Ga4AsN3 in Cm, #8 was studied in r2SCAN meta-GGA, where its formation energy from the elements equals -0.3 eV/atom.
Within SevenNet-0 (machine-learned potential), InGa4P5 in Imm2, #44 (+1.5% uniaxial strain parallel to [100]) is found to have an E(ε) − E(0) of 1.186 meV per atom and a uniaxial tensile stress (negative in compression) of 1.171 GPa.
Within PBE+D3(BJ), PbHgSeTe in P63mc, #186 (remark: without LO-TO splitting) is found to have a highest phonon wavenumber at q = 0 (without LO–TO splitting) of 158 cm⁻¹.
Within DFT-LDA, In6S2Se3Te4 in Cm (remark: doubtful: it includes the strain energy of another functional's geometry) is found to have a formation energy from the elements of -0.4 eV/atom.
trigonal tellurium in P3121, #152 (-0.75% uniaxial strain parallel to [11-20]) was studied in DFT (PBEsol), where its average strain perpendicular to the loading direction equals 0.202 %.
Within PET-OMAD-S (machine-learned potential), Ti2HfTa2Si5 in R3m (remark: without LO-TO splitting) is found to have a highest phonon wavenumber at q = 0 (without LO–TO splitting) of 400 cm⁻¹.
Sc2In3AlN6 in Pmm2 (at 4 GPa) was studied in DFT (PBEsol), where its electron effective mass equals 0.15 m_e.
Within DFT (PBE), Sc3GaN4 in R-3m is found to have a calculated E_g of 0.5 eV.
Within LAK, Cs2AgSbBr6 in Fm-3m (on the lattice of Cs2AgSbI6) is found to have a hole eff. mass (directional harmonic avg.) of 0.668 m_e.
Ca2CuB2O6 in R-3m, #166 (at 12 gigapascals) was studied in PET-OMat-S (machine-learned potential), where its cell volume per atom equals 10 Å^3/atom.
CdMnTe2 in P3m1, #156 was studied in HSE06 hybrid DFT (remark: not the ground state), where its total magnetic moment per atom equals 1.2 Bohr magnetons per atom.
Within PET-OMAD-S (machine-learned potential), HgCdS2 in P63mc, #186 is found to have a cell volume per atom of 25 Å^3/atom.
tetragonal potassium hexachlorostannate(IV) (+2.4% (001) biaxial strain) was studied in DFT (PBE), where its out-of-plane strain normal to (001) equals -2.075 %.
Ga4TeSeS2 in Fmm2, #42 (-1.5% [001] uniaxial strain, lateral dimensions fixed) was studied in PET-OMAD-S (machine-learned potential), where its E(ε) − E(0) equals 0.435 meV per atom and its uniaxial tensile stress (negative in compression) equals -0.469 GPa.
Mo2Ni3P in P63/mmc was studied in DFT (PBE), where its largest single-site spin moment (m_max) equals 0.120 μ_B.
Within PET-OMAD-S+D3(BJ) (machine-learned potential), Ga8Te3Se3S2 in Pm is found to have a polycrystalline shear modulus in the Voigt-Reuss-Hill approximation of 21.95 GPa, a Hill-averaged Young's modulus of 55.03 GPa and a ν_VRH of 0.254.
Rb2Zn3GeAs4 in C222, #21 was studied in DFT (PBEsol), where its lattice parameter a equals 5.756 angstrom, its cell parameter along the b axis equals 14.56 angstrom, its unit-cell edge length c equals 5.748 angstrom, its density ρ equals 5.099 g/cc, its average nearest-neighbor distance equals 2.728 angstrom and its shortest center-to-vertex distance in the Zn coordination polyhedron equals 2.546 angstrom.
Within DFT (PBE), WP2 in Cmc21 (-1.2% biaxial strain in the (001) plane) is found to have a mean density of states in a window of roughly ±0.2 eV centred on E_F of 0.174 states/eV per atom, an E(ε) − E(0) of 5.488 meV per atom and a mean biaxial stress (tension positive) of -4.927 GPa.
PbTiO2Te in I4mm, #107 (at 20 gigapascals) was studied in r2SCAN meta-GGA, where its mean density of states in a window of roughly ±0.2 eV centred on E_F equals 0.200 states/eV per atom.
Within PET-MAD-S 1.6+D3(BJ) (machine-learned potential), HgCd3S2Se2 in Pmm2, #25 is found to have a cell volume per atom of 27 Å^3/atom.
Within PET-MAD-S 1.6 (machine-learned potential), NbMoCN in R3m, #160 is found to have an elastic constant C44 of 100.1 GPa, a ν_VRH of 0.354, a longitudinal wave speed c_L in a polycrystal of 6.914 km/s, an aggregate shear-wave velocity V_S of 3.283 km/s and a Debye temperature derived from elastic moduli of 497.0 K.
Y6NiI10 in P-1 (+1.5% uniaxial strain along [001]) was studied in r2SCAN meta-GGA, where its calculated direct gap E_g,dir equals 0.664 eV.
ZrSiC2 in R3m, #160 was studied in PET-OMAD-S (machine-learned potential), where its cell volume per atom equals 13 Å^3/atom.
Within DFT (PBE), HfZrNi2Sn2 in R3m, #160 (+1.5% (11-20) biaxial strain) is found to have a unit-cell edge length c of 21.56 angstrom, a density ρ of 8.819 g/cc, an average nearest-neighbor distance of 2.655 angstrom, a shortest center-to-vertex distance in the Sn coordination polyhedron of 2.657 angstrom, a maximum distance from Sn to its first-shell neighbors of 2.711 angstrom and an out-of-plane strain normal to (11-20) of -1.010 %.